{"compound": "thermal ALD of IrAl on Al/Ir-terminated IrAl(110) from Ir(EtCp)(cod), then Al(CH3)2Cl, then H2", "system": "doses: 10 Pa for 2 s then 100 Pa for 10 s then 100 Pa for 10 s, with 5 s purges, cod: 1,5-cyclooctadiene", "method": "a mean-field microkinetic model on RPBE//rev-vdW-DF2 (worse than guessing on published processes)", "remark": "this model missed its lab check; the model has no sink for the precursor's carbon, so any that stays limits growth; saturation is unsure, as dense layers rebuild the surface; no growth of IrAl, with solid C favoured; that may be false, as this functional puts deposition too far uphill; not yet steady", "net Al deposition per ALD cycle at 300 °C [atoms/nm²]": 0.0071}
{"compound": "thermal ALD of RhAl on Al/Rh-terminated RhAl(110) from Rh(Me-amd)(CO)2, then Al(CH3CH(CH2)CH3)3", "system": "doses: 10 Pa for 2 s then 100 Pa for 10 s, with 5 s purges, Me-amd: N,N'-dimethylacetamidinate", "method": "a mean-field microkinetic model on rev-vdW-DF2 (worse than guessing on published processes)", "remark": "this model missed its lab check; growth from the precursor alone may be false; the precursor already loosens a ligand as it lands; the model has no sink for the precursor's carbon, so any that stays limits growth; by-products leave only because the model's crowding weakens their binding; unlimited, CVD-like growth from an endless supply of gas, off the film's composition, with solid AlN favoured", "net Al deposition per ALD cycle at 200 °C [atoms/nm²]": 0.045, "net Rh deposition per ALD cycle at 200 °C [atoms/nm²]": 570}
{"compound": "thermal ALD of Ni2Al3 on Al-terminated Ni2Al3(10-11) from Ni(EtCp)2, then Al(CH3CH(CH2)CH3)3", "system": "doses: 10 Pa for 2 s then 100 Pa for 10 s, with 5 s purges", "method": "a mean-field microkinetic model on optB88-vdW//rev-vdW-DF2 (worse than guessing on published processes)", "remark": "this model missed its lab check; the model has no sink for the precursor's carbon, so any that stays limits growth; the cycles deposit an excess of the co-reactant's metal, off the film's composition, with solid Al4C3 favoured; the co-reactant alone keeps depositing its own metal; not yet steady", "net Al deposition per ALD cycle at 200 °C [atoms/nm²]": 9700, "net Ni deposition per ALD cycle at 200 °C [atoms/nm²]": 0.53}
{"compound": "thermal ALD of CuAl2 on Al/Cu-terminated θ-CuAl2(101) from [CuI]3, then AlH3(N(CH3)3)", "system": "doses: 10 Pa for 2 s then 100 Pa for 10 s, with 5 s purges", "method": "a mean-field microkinetic model on r2SCAN+rVV10//rev-vdW-DF2 (worse than guessing on published processes)", "remark": "this model missed its lab check; growth may be false or begin too cold, as the functionals may put it too far downhill; growth from the precursor alone may be false; some by-products' volatility is assumed; saturation is unsure, as dense layers rebuild the surface; unlimited, CVD-like growth from an endless supply of gas, off the film's composition, with solid CuI favoured; the amount may depend on the film's assumed reach; the co-reactant alone keeps depositing its own metal", "net Al deposition per ALD cycle at 100 °C [atoms/nm²]": 5300, "net Cu deposition per ALD cycle at 100 °C [atoms/nm²]": 140}